formula; case; method; remark; result
free-standing (010) slab of polar orthorhombic (Pca21) HfO2 with 6 cation layers; polar axis c, 1×2 cell, bare; r²SCAN+rVV10; not checked against measurements; "surface formation energy (mean of both faces) 2.33 J/m2; energy above the bulk monoclinic (P21/c) polymorph 682.8 meV per cation; energy of the uncleaved crystal above the bulk monoclinic phase (space group P21/c) 44.8 meV per cation; magnitude of the vacuum-level offset between the two faces 0.00 eV"
free-standing (101) slab of tetragonal (P42/nmc) ZrO2 with 5 cation layers; indexed on a 3.6 × 3.6 × 5.2 Å cell, 2×1 cell, bare; r²SCAN on r²SCAN+rVV10 geometries; not checked against measurements; "surface formation energy (mean of both faces) 1.24 J/m2; energy above the bulk monoclinic (P21/c) polymorph 431.1 meV per cation; energy of the uncleaved crystal above the bulk monoclinic phase (space group P21/c) 79.8 meV per cation; magnitude of the vacuum-level offset between the two faces 0.00 eV"
free-standing (110) slab of tetragonal (P42/nmc) Hf0.5Zr0.5O2 with 8 cation layers; indexed on a 3.6 × 3.6 × 5.2 Å cell, Hf and Zr in alternate planes, bare; HSE06 on r²SCAN+rVV10 geometries; "not checked against measurements; it may have no barrier to the lower form; only metastable"; "surface formation energy (mean of both faces) 1.63 J/m2; energy above the bulk monoclinic (P21/c) polymorph 457.5 meV per cation; magnitude of the vacuum-level offset between the two faces 0.01 eV"